DFT (PBEsol) run on Li-Al codoped zincblende ZnO with 4.17% and 4.17% of the cations replaced, respectively, stress-free, one quasi-random Zn44Li2Al2O48 cell (remark: not checked against measurements) finished: energy relative to the wurtzite phase = 20.5 meV per formula unit